DFT results

PET-OMat-S (machine-learned potential) gives AgHg<sub>2</sub>AlS<sub>4</sub> (No. 121) (remark: without LO-TO splitting) a highest phonon wavenumber at q = 0 (without LO–TO splitting) of 401 cm⁻¹.
mBEEF gives the (11-20) surface of BaAg2 (P6/mmm) (7.2 Å film) a WF of 2.97 eV.
HISS gives the MgLaPd<sub>2</sub>Al (100) surface (No. 129) (slab thickness = 8.5 Å) a DOS within ~0.2 eV of E<sub>F</sub> of 0.493 states/eV per atom.
vdW-DF2 predicts that NbCo<sub>6</sub>Al<sub>5</sub> (No. 65) has a calculated band gap E<sub>g</sub> of 0.00 eV.
r2SCAN+SOC predicts that a neutral Zn vacancy in SrZn3Ga2 (P6/mmm) (36-atom cell) has a DOS within ~0.4 eV of E<sub>F</sub> of 0.312 states/eV per atom.
BEEF-vdW gives the Mg<sub>3</sub>AuZn<sub>2</sub> (110) surface (No. 123) (slab thickness = 9.3 Å) a WF of 4.19 eV.
PET-OMat-S (machine-learned potential) gives ordered MnAlSi<sub>0.5</sub>Ge<sub>0.5</sub> (No. 74) an E<sub>form</sub> of -0.28 eV per atom.
N12 predicts that Zn<sub>3</sub>Se<sub>2</sub>Te (No. 119) has a m<sub>e</sub>* of 0.09 m_e.
DFT-r2SCAN gives a neutral P vacancy (6-fold site) in ZrFe6P4 (P-6m2) (33-atom cell, from the pure elements) (remark: doubtful) a formation enthalpy of 2.20 eV.
PBEsol+D3(BJ) gives a sheet of Bi2Sb4Se3Te6 (Cm) (2 layers) (remark: doubtful) an ionization energy of 4.88 eV.
SevenNet-l3i5 (machine-learned potential) gives V<sub>8</sub>Mo<sub>4</sub>Cr (No. 12) a volume per atom of 13.9 Å3/atom.
DFT-HSE06 predicts that NiCu<sub>2</sub>O<sub>4</sub> (No. 70) has a DOS within ~0.4 eV of E<sub>F</sub> of 0.169 states/eV per atom, a spin polarization near the Fermi level of -99.61 % and a maximum local spin moment of 2.007 μB.
DFT-HSE06 gives Ga substituting for Mg (6-fold site) in Mg2SiO4 (Cmc21) (1 in 12) a cell length a of 2.766 Å, a b of 9.447 Å, a unit cell dimension c of 9.436 Å, a mean dopant-site bond length (CN = 6) of 2.163 Å and a volumetric strain based on volume per atom of 1.879 %.
TASK gives a neutral B interstitial in Au4In10Bi (P-1) (30-atom cell) a DOS within ~0.4 eV of E<sub>F</sub> of 0.318 states/eV per atom.
N12 gives Ti3Mo2 (R-3m) a DOS within ~0.2 eV of E<sub>F</sub> of 1.348 states/eV per atom.
r2SCAN+rVV10 gives Be<sub>In</sub> in thortveitite-type indium digermanate (1/6 substitution) a ΔE<sub>sub</sub> of 1.52 eV.